First-principles data

| formula | case | method | remark | ΔBE(In 3d) relative to the In mean in the defect-free film [eV] |
|---|---|---|---|---|
| a-InGaZnO4 cooled at a rate of 270 × 10¹² K/s | In atom (with a share of the trapped electrons; neighbours O at 2.10, 2.11, 2.12 and 2.51 Å; nearest metal Ga at 2.76 Å; 1.8 Å from the defect) at an O vacancy (charge 0; the missing O was bonded to 1 In, 1 Ga and 2 Zn; nearest metals Ga at 1.7 Å, In at 1.8 Å, Zn at 2.5 Å, Zn at 2.6 Å and Ga at 3.4 Å) | r2SCAN ΔSCF | not checked against measurements; a learned potential made the glass | -0.37 |